Task: estimate the optB88-vdW//rev-vdW-DF2 result for the reaction Si2H6* → 2 SiH3* on Mo/Si-terminated tetragonal MoSi2(110) (remark: the same calculation in rev-vdW-DF2 missed its lab check; it probably has a faster way to split).
Answer: TS energy vs. gas-phase reactant -1.56 eV

Q: What does ωB97M-V//ωB97X-D3(BJ) give for the dissociative attachment process e + CF3CO → O + CF3C⁻ in the gas phase (parent molecule: trifluoroacetyl radical) (remark: not checked against measurements)?
A: The thermochemical threshold Eth(0 K) is 5.50 eV.

Task: estimate the r²SCAN result for Pb3Li8 (R-3m).
Answer: hexagonal lattice constant a 4.741 Å and hexagonal lattice constant c 32.046 Å

Q: What does HSE give for substrate-free 1L 2H-WSe2 with one Bi adatom?
A: The charge state with the lowest formation energy at midgap EF is 0.00 e, the highest stable charge state is 1 e and the minimum stable defect charge q_min is 0.00 e.

Task: estimate the RPBE at r2SCAN's lattice result for Al on Si's site next to F on O's site in α-quartz SiO2 (P3221) (charge 0, C1 symmetry, atom: the defect's Al, with 3 O and 1 F as neighbours).
Answer: highest single-atom vibrational wavenumber with all other atoms frozen 632 cm⁻¹

Q: What does ωB97M-V//ωB97X-D3(BJ) give for MoCl5 + SiF2 → Mo(SiClF2)Cl4 (insertion, gas phase) (remark: this method missed its lab check on transition metals' reaction enthalpies)?
A: The molar reaction enthalpy ΔrH at T = 298 K is -184.1 kJ mol⁻¹, the Gibbs free energy of reaction at 100 °C and 1 bar is -119.2 kJ mol⁻¹, the Gibbs free energy of reaction at 200 °C and 1 bar is -101.2 kJ mol⁻¹, the Gibbs free energy of reaction at 300 °C and 1 bar is -83.1 kJ mol⁻¹ and the Gibbs free energy of reaction at 400 °C and 1 bar is -65.2 kJ mol⁻¹.

Task: estimate the HSE result for an O atom (bonded to 2 Si at 1.63 to 1.64 Å with an angle of 127°; 7.4 Å into the amorphous SiO2 from the interface) in a stack of SiO2/Si(001) (model 4) (remark: one small model of the interface).
Answer: O IAO charge (ground state) -0.92 e

Task: estimate the HSE06 (partly with r2SCAN force constants) + T-matrix and Boltzmann transport result for a Ga substitutional (GaC) in carbon (Fd-3m) (charge -1, defect conc. 1E20 cm-3, w/o free-carrier scattering) (remark: the same calculation in r2SCAN missed its lab check on dopants that give free carriers).
Answer: 300 K lattice thermal conductivity with phonon MFPs boundary-limited to 20 nm 64.0 W/mK, 300 K lattice thermal conductivity with phonon MFPs boundary-limited to 100 nm 173 W/mK and 300 K lattice thermal conductivity with phonon MFPs boundary-limited to 1000 nm 329 W/mK